DFT results

When the (0001) surface of NiGe (space group P63/mmc) (ending in half a plane of Ge over Ni) is calculated with r²SCAN, the outer atoms move out from slab middle (Ge) is -0.30 Å.
We ran r²SCAN on LaZn2Al(110) surface (space group Cmcm, orthorhombic) (outermost layer La, subsurface Al) and found that its outer atoms move out from slab middle (La) is -0.09 Å.
We ran r²SCAN on Sc2ZrO(010) surface (space group Cmmm, orthorhombic) (outermost layer Sc, subsurface ZrO) and found that its outer atoms move out from slab middle (Sc) is -0.07 Å.
We ran r²SCAN on marcasite FeTe2(101) surface (space group Pnnm, orthorhombic) (outermost layer Te, subsurface Fe) and found that its outer atoms move out from slab middle (Te) is -0.07 Å.
When VAu4(110) surface (space group I4/m, tetragonal) (outermost layer Au, subsurface Au and V) is calculated with r²SCAN, the outer atoms move out from slab middle (Au) is -0.12 Å.
We ran r²SCAN on CaTi2O4-type MgAl2O4(130) surface (outermost layer MgO, subsurface 2 O) and found that its outer atoms move out from slab middle (Mg) is -0.10 Å and its outer atoms move out from slab middle (O) is 0.09 Å.
When mullite-type Bi2Ga2Al2O9(010) surface (outermost layer Bi (out of BiGa), subsurface 2 O, Ga (out of BiGa) and O) is calculated with r²SCAN, the outer atoms move out from slab middle (Bi) is -0.06 Å.
When C30H28CuN8O6S2(1-11) surface (space group P-1, triclinic) (outermost layer H (out of C2H2), subsurface H (out of CH), O, half a plane of C4H6, H, C (out of CH), H, H2N, C2H (out of C2H2) and C) is calculated with r²SCAN+rVV10, the outer atoms move out from slab middle (H) is 0.13 Å.
We ran r²SCAN on CuAl(001) surface (space group Pnma, orthorhombic) (outermost layer CuAl, subsurface CuAl) and found that its outer atoms move out from slab middle (Cu) is -0.16 Å and its outer atoms move out from slab middle (Al) is -0.26 Å.
We ran r²SCAN on CsB9H14(100) surface (space group P-1, triclinic) (outermost layer H (out of BH), subsurface 2 H (out of B2H5), half a plane of H, half a plane of H, B2H3 (out of B2H5), B, B (out of BH) and BH) and found that its outer atoms move out from slab middle (H) is 0.08 Å.
We ran r²SCAN on the (110) surface of rock-salt RbF (space group Fm-3m) (ending in half a plane of RbF over RbF) and found that its outer atoms move out from slab middle (Rb) is -0.10 Å and its outer atoms move out from slab middle (F) is -0.17 Å.
When Cu(110) surface (outermost layer Cu, subsurface Cu) is calculated with r²SCAN, the outer atoms move out from slab middle (Cu) is -0.08 Å.
When the (110) surface of Bi3GaS6 (space group Cmc21) (ending in S over Bi) is calculated with r²SCAN+rVV10, the outer atoms move out from slab middle (S) is -0.07 Å.
When rhombohedral FeF3(01-12) surface (space group R-3c, rhombohedral) (outermost layer half a plane of F, subsurface F and Fe) is calculated with r²SCAN+U, the outer atoms move out from slab middle (F) is 0.01 Å.
We ran r²SCAN on MgZnZrO4(101) surface (space group Imma, orthorhombic) (outermost layer half a plane of Mg, subsurface Zn) and found that its outer atoms move out from slab middle (Mg) is -0.22 Å.
We ran r²SCAN+U on MnGa2F6(010) surface (space group C2/c, monoclinic) (outermost layer 2 F, subsurface 2 F) and found that its outer atoms move out from slab middle (F) is 0.07 Å.
When the (103) surface of La3Ni2P2N3 (space group I4/mmm) (ending in half a plane of La over La and Ni) is calculated with r²SCAN, the outer atoms move out from slab middle (La) is -0.26 Å.
We ran r²SCAN on Nb2FeB2(201) surface (space group P4/mbm, tetragonal) (outermost layer B, subsurface Nb) and found that its outer atoms move out from slab middle (B) is -0.09 Å.
When the (011) facet of K(H2SO4)(HSO4) (space group P21/c, monoclinic) (outermost layer H, subsurface 2 O and H) is calculated with r²SCAN, the outer atoms move out from slab middle (H) is -0.02 Å.
When the (001) surface of AuSnIrS3 (space group Cmcm) (ending in half a plane of AuSnS over S) is calculated with r²SCAN, the outer atoms move out from slab middle (Au) is -0.58 Å, the outer atoms move out from slab middle (Sn) is -0.34 Å and the outer atoms move out from slab middle (S) is 0.02 Å.
We ran r²SCAN on Cs2LiCo(CN)6(110) surface (space group Fm-3m, cubic) (outermost layer 2 N, subsurface 2 C) and found that its outer atoms move out from slab middle (N) is -0.07 Å.
We ran r²SCAN+rVV10 on Nd2Te3(001) surface (space group Pnma, orthorhombic) (outermost layer half a plane of Nd, subsurface Te) and found that its outer atoms move out from slab middle (Nd) is -0.75 Å.
When Tb2Ni2Sn(110) surface (space group P4/mbm, tetragonal) (outermost layer half a plane of Sn, subsurface Tb) is calculated with r²SCAN, the outer atoms move out from slab middle (Sn) is -0.13 Å.
We ran r²SCAN on Y3AgO6(01-1) surface (space group P-1, triclinic) (outermost layer half a plane of AgO2, subsurface Y) and found that its outer atoms move out from slab middle (Ag) is -0.36 Å.